First-principles data

Ga dangling bond back-bonded to three N atoms near the interface of SiO2 on the polar faces of GaN, 0.7 Å into the GaN from interface 1, the Ga face, (0001), of GaN against SiO2, total charge 0, reaction: among the atoms of Ga• + HF, a step that breaks N-Ga, Ga-F and O-H and forms Ga-H, Ga-F and Ga-O by DFT (r2SCAN) (remark: one path at one site in one model; not checked against measurements) -> reaction energy (negative = exothermic) 1.19 eV
normal In-O bond near the amorphous SiO2/amorphous InGaZnO4 interface (model 2), 0.4 Å into the amorphous SiO2 from interface 1, total charge 0, reaction: among the atoms of In-O + HCl, a step that breaks In-O, In-O and In-O and forms In-O, In-O, In-Cl and Zn-O by r2SCAN+rVV10 (remark: one path at one site in one model; an end point may not be fully relaxed; may include a change elsewhere in the stack; not checked against measurements) -> reaction energy (negative = exothermic) 0.05 eV
near-interface C dangling bond with three Si neighbours in SiO2 on the polar 4H-SiC surfaces, 0.8 Å into the 4H-SiC from interface 2, the C face, (000-1), of 4H-SiC against SiO2, total charge 0, reaction: among the atoms of C• + HCl, a step that breaks Cl-H and forms Si-Cl and O-H by r2SCAN+rVV10 (remark: one path at one site in one model; not checked against measurements) -> reaction energy (negative = exothermic) 1.26 eV
a regular O atom near the interface of amorphous Al2O3 on bixbyite In2O3(001), 5.2 Å into the amorphous Al2O3 from interface 1, total charge +1, reaction: among the atoms of O-H, a step that breaks Al-O, Al-O and O-H and forms In-O, Al-O, Al-O, Al-O and O-H by DFT (r2SCAN) (remark: one path at one site in one model; not checked against measurements) -> reaction energy (negative = exothermic) -0.50 eV
Si dangling bond back-bonded to three N atoms near the interface of Si3N4 on the polar faces of GaN, 5.1 Å into the amorphous Si3N4 from interface 2, the N face, (000-1), of GaN against Si3N4, total charge 0, reaction: Si-H + H′2 → Si-H′ + HH′ by RPBE (remark: one path at one site in one model; not checked against measurements) -> reaction energy (negative = exothermic) 0.00 eV
silicon dangling bond with two O back-bonds and one Si back-bond near the SiO2/Si(110) interface, 1.4 Å into the amorphous SiO2 from interface 1, total charge 0, reaction: Si• + HF → Si-F + H by LC-ωPBE (remark: one path at one site in one model; the released atom ends up bonded, not free; not checked against measurements) -> reaction energy (negative = exothermic) -1.02 eV
O dangling bond on an O with a single Hf neighbor near the interface of amorphous HfO2 on single-layer WSe2, 1.2 Å into the amorphous HfO2 from interface 1, total charge 0, reaction: O-H + H′2 → O-H′ + HH′ by HISS (remark: one path at one site in one model; not checked against measurements) -> reaction energy (negative = exothermic) 0.00 eV
near-interface N dangling bond back-bonded to two Si for Si2N2O on Si(001), 0.9 Å into the amorphous Si2N2O from interface 1, total charge +1, reaction: among the atoms of N-H + H on an anion, a step that breaks Si-H, Si-Si, Si-H and N-H and forms Si-Si, Si-N and H-H by hybrid DFT (HSE06) (remark: one path at one site in one model; an end point may not be fully relaxed; the path dips below its start; not checked against measurements) -> reaction energy (negative = exothermic) 0.13 eV
oxygen vacancy near the a-Al2O3/a-InGaZn4O7 interface, 0.4 Å into the amorphous Al2O3 from interface 2, total charge +2, reaction: H in the O vacancy + H on a nearby anion → the vacancy + H2 by hybrid DFT (HSE06) (remark: one path at one site in one model; not checked against measurements) -> reaction energy (negative = exothermic) 0.76 eV
an N vacancy near the interface of Al2O3 on GaN(0001), 1.5 Å into the GaN from interface 1, the Ga face, (0001), of GaN against Al2O3, total charge +2, reaction: H in the N vacancy → the vacancy + H on a nearby anion by hybrid DFT (HSE06) (remark: one path at one site in one model; not checked against measurements) -> reaction energy (negative = exothermic) 0.05 eV
near-interface regular Si-Si bond in Si4O5N2 on Si(001), 1.0 Å into the Si from interface 1, total charge 0, reaction: among the atoms of Si-Si + HCl, a step that breaks Si-Si and Cl-H and forms Si-H, Si-Cl and Si-H by DFT (r2SCAN) (remark: one path at one site in one model; not checked against measurements) -> reaction energy (negative = exothermic) 0.24 eV
HfO2/SiO2 on Si(110), Si dangling bond (backed by three Si, a centre of the Pb family) near the interface, 0.7 Å into the Si from interface 1, the upper (110) face of Si against SiO2, total charge 0, reaction: Si• + H2 → Si-H + H by r2SCAN+rVV10 (remark: one path at one site in one model; the end was held apart, and is no minimum; the same calculation in HSE06 missed its lab check) -> reaction energy (negative = exothermic) 1.03 eV
V_O near the interface of m-HfO2 (001) over amorphous SiO2, 2.2 Å into the amorphous SiO2 from interface 1, total charge 0, reaction: Si-Si + H2 → Si-H + H-Si by RPBE (remark: one path at one site in one model; an end point may not be fully relaxed; may include a change elsewhere in the stack; the path dips below its end; not checked against measurements) -> reaction energy (negative = exothermic) -0.30 eV
normal Si-O bond near the interface of a-La2O3 on a-SiO2, 2.7 Å into the amorphous SiO2 from interface 1, total charge 0, reaction: Si-O + a free H atom → Si• + H-O by RPBE (remark: one path at one site in one model; an end point may not be fully relaxed; may include a change elsewhere in the stack; the path dips below its start; not checked against measurements) -> reaction energy (negative = exothermic) -0.40 eV
a regular In-O bond near the interface of amorphous Al2O3 on amorphous In3GaZn2O8, 3.3 Å into the amorphous In3GaZn2O8 from interface 2, total charge 0, reaction: among the atoms of In-O + HF, a step that breaks Zn-O and O-H and forms Zn-O, Zn-O and O-H by HISS (remark: one path at one site in one model; not checked against measurements) -> reaction energy (negative = exothermic) -0.37 eV
near-interface N dangling bond back-bonded to two Si for Si3N4 on Si(001), 4.1 Å into the amorphous Si3N4 from interface 2, total charge 0, reaction: N• + H2 → N-H + H by hybrid DFT (HSE06) (remark: one path at one site in one model; the start was held apart, and is no minimum; the H2 is bound to the site; the released atom ends up bonded, not free; a carrier stays in the bands, so the reacting atoms have another charge; not checked against measurements) -> reaction energy (negative = exothermic) -0.89 eV
silicon dangling bond back-bonded to three carbon atoms near the interface of Al2O3 with the (0001) face of 4H-SiC, 0.8 Å into the 4H-SiC from interface 1, the Si face, (0001), of 4H-SiC against Al2O3, total charge 0, reaction: Si• + H2O → Si-OH + H by hybrid DFT (HSE06) (remark: one path at one site in one model; an end point may not be fully relaxed; the path dips below its end; not checked against measurements) -> reaction energy (negative = exothermic) -0.38 eV
Ge dangling bond with two Ge and one O back bonds near the Ge(001)/Al2O3 interface, 0.3 Å into the Ge from interface 2, the lower (001) face of Ge against Al2O3, total charge 0, reaction: Ge• + H2 → Ge-H + H by RPBE (remark: one path at one site in one model; the released atom ends up bonded, not free; an end point may not be fully relaxed; the path dips below its start; not checked against measurements) -> reaction energy (negative = exothermic) 0.45 eV
normal As–As bond in the vicinity of the In0.5Ga0.5As(001)/Al2O3 interface (In0.5Ga0.5As with As termination), 1.2 Å into the In0.5Ga0.5As from interface 2, the lower As-terminated (001) face of In0.5Ga0.5As against Al2O3, total charge +1, reaction: among the atoms of As-H-As, a step that breaks As-As and As-H and forms As-As and O-H by HISS (remark: one path at one site in one model; not checked against measurements) -> reaction energy (negative = exothermic) 1.20 eV
N dangling bond with three Ga back bonds close to the interface of Al2SiO5 on (0001) GaN, 1.1 Å into the GaN from interface 2, the N face, (000-1), of GaN against Al2SiO5, total charge +1, reaction: among the atoms of N-H + H on an anion, a step that breaks N-H, Al-O, O-H, O-Al, Al-O and Al-O and forms N-H, Al-O, O-Al, Al-O, O-Al and O-H by DFT (r2SCAN) (remark: one path at one site in one model; an end point may not be fully relaxed; the path dips below its start; not checked against measurements) -> reaction energy (negative = exothermic) -1.89 eV
oxygen vacancy near the a-HfO2/a-InGaZn4O7 interface, 0.6 Å into the amorphous InGaZn4O7 from interface 1, total charge 0, reaction: the O vacancy + H2 → 2 H on its cations by hybrid DFT (HSE06) (remark: one path at one site in one model; the H2 is bound to the site; the reactants have a lower arrangement; the products have a lower arrangement; not checked against measurements) -> reaction energy (negative = exothermic) -1.32 eV
normal Al-O bond near the interface of a-Al2O3 on a-InGaZnO4, 0.3 Å into the amorphous InGaZnO4 from interface 1, total charge 0, reaction: among the atoms of Al-O + HF, a step that breaks In-O, In-O, In-O, In-O, In-O, O-Al and O-H and forms In-F, In-O, In-O, In-O, In-O, O-Al and O-H by r2SCAN+rVV10 (remark: one path at one site in one model; may include a change elsewhere in the stack; not checked against measurements) -> reaction energy (negative = exothermic) 0.23 eV
DB_Si (Ge2O back-bond configuration) near the Si0.75Ge0.25(001)/SiO2/HfO2 interface (Si0.75Ge0.25 at the in-plane lattice constant of Si), 0.4 Å into the Si0.75Ge0.25 from interface 4, the lower (001) face of Si0.75Ge0.25 against SiO2, total charge 0, reaction: Si-H + HF → Si-F + H2 by HISS (remark: one path at one site in one model; the molecule starts bonded to another atom; an end point may not be fully relaxed; the products have a lower arrangement; not checked against measurements) -> reaction energy (negative = exothermic) -0.72 eV
regular B-N bond near the interface of h-BN on monolayer MoS2, 1.8 Å into the h-BN from interface 1, total charge 0, reaction: among the atoms of B-N + H2, a step that breaks H-H and forms B-H and N-H by RPBE (remark: one path at one site in one model; an end point may not be fully relaxed; may include a change elsewhere in the stack; not checked against measurements) -> reaction energy (negative = exothermic) 1.14 eV
oxygen vacancy near the a-HfO2/a-InGaZnO4 interface, 6.7 Å into the amorphous InGaZnO4 from interface 2, total charge 0, reaction: the O vacancy + H2 → 2 H on its cations by RPBE (remark: one path at one site in one model; may include a change elsewhere in the stack; the reactants have a lower arrangement; the products have a lower arrangement; not checked against measurements) -> reaction energy (negative = exothermic) -0.26 eV
twofold-coordinated N with a dangling bond (bonded to two Si) near Si3N4/Al0.25Ga0.75N interfaces on polar Al0.25Ga0.75N faces, 1.8 Å into the amorphous Si3N4 from interface 2, the N face, (000-1), of Al0.25Ga0.75N against Si3N4, total charge 0, reaction: among the atoms of N• + H2, a step that breaks N-H and N-H and forms N-Si, N-H and Si-H by DFT (r2SCAN) (remark: one path at one site in one model; the products have a lower arrangement; not checked against measurements) -> reaction energy (negative = exothermic) 1.81 eV
DB_As (back bonds to 2 Ga + 1 Al) near the Al2O3/GaAs interface on the As-terminated (001) face of GaAs, 1.0 Å into the GaAs from interface 2, the lower As-terminated (001) face of GaAs against Al2O3, total charge 0, reaction: As• + H2O → As-OH + H by hybrid DFT (HSE06) (remark: one path at one site in one model; the released atom ends up bonded, not free; an end point may not be fully relaxed; the end is hardly a minimum; the path dips below its start; the reactants have a lower arrangement; the products have a lower arrangement; not checked against measurements) -> reaction energy (negative = exothermic) 1.10 eV